Computed values

[DFT (PBE)] SrCaCo2O4 [P4/mmm], 1 + 1 superlattice: density ρ = 5.129 g cm⁻³, mean nearest-neighbor separation = 2.078 Å, lattice parameter a = 3.830 Å, c lattice constant = 6.832 Å, average nearest-neighbor distance around Ca (CN = 8) = 2.498 Å, average nearest-neighbor distance around Sr (CN = 8) = 2.636 Å
[PBEsol+SOC] PbSiCSn [Pmn2_1] (remark: doubtful: it includes the strain energy of another functional's geometry): ΔH_f = 0.2 eV atom⁻¹
[SCAN] BSb, sheet, two layers, turned 180°, Sb over a hollow: E_vac − E_F = 4.9 eV
[DFT (PBEsol)] B2 LiMg: DOS within ~0.4 eV of E_F = 0.409 states/eV per atom, polycrystalline shear modulus in the Voigt-Reuss-Hill approximation = 17.31 GPa, isotropic Young's modulus in the Voigt–Reuss–Hill (VRH) scheme = 42.59 GPa, elastic stiffness c11 = 36.80 GPa, elastic stiffness c12 = 21.05 GPa, elastic stiffness c44 = 29.12 GPa